trigonal InAlPBi (P3m1)
functional: SCAN+rVV10
enthalpy of formation: -0.10 eV atom⁻¹

In3Ga2As3Sb2 (I-4m2), -2.4% uniaxial strain along [100]
functional: TM
uniaxial stress (tension positive): -1.846 GPa